Compound; Symmetry; System; Theory; Remark; Calculated band gap [eV]; measured
potassium iodide; #225; -; PBE; -; 3.8; band gap = 6.2 eV (B1 (NaCl-type))
GaBP2; #115; -; PBEsol0; -; 1.7; -
sodium telluride; #225; -; optB88-vdW; -; 2.2; -
AlB2-type tantalum diboride; -; -; SCAN; -; 0.0; band gap = 0 eV (metallic, no gap)
antifluorite potassium telluride; -; -; r2SCAN; -; 2.6; -
PbSi3O8; #71; -; r2SCAN; -; 2.7; -
cubic perovskite potassium tantalum oxide; -; under an applied pressure of 10 GPa; HSE06@PBE; -; 4.0; KTaO3 (Pm-3m): band gap = 3.6 eV (n-type)
Al3PSb2; #119; -; HSE06@PBE; -; 1.5; -
B2 AgMg; -; -; PBEsol; -; 0.0; band gap = 0 eV (metallic, no gap)
rock-salt MgSe; Fm-3m; -; GW (G0W0 from PBE); -; 3.0; MgSe (zinc blende, F-43m): band gap = 4.05 eV (300 K)
alpha-quartz SiO2; P3121; -; revPBE+D3(BJ); -; 6.2; band gap = 9.0 eV (quartz, approximate)
KO3Br; #160; +3.6% biaxial (0001) strain at constant perpendicular cell length; HSE06; doubtful: the step to a band edge, which was taken from another method's bands, may not hold here; 5.4; -